When a Ga atom (bonded to 4 O at 1.82 to 1.94 Å) in reduced-density amorphous InGaZnO4 (ρ = 4.75 g cm⁻³) (quenched sample no. 8, free of defects) is calculated with r²SCAN (remark: such values missed their lab check; a learned potential made the glass), the quadrupole coupling C_Q of ⁷¹Ga is -24.6 MHz and the field-gradient asymmetry η is 0.87.

When a Ga atom (bonded to 4 O at 1.82 to 1.94 Å) in amorphous Ga2O3 (defect-free, quenched sample 2) is calculated with r²SCAN with semicore states (remark: such values missed their lab check; a learned potential made the glass), the quadrupole coupling C_Q of ⁷¹Ga is 24.6 MHz.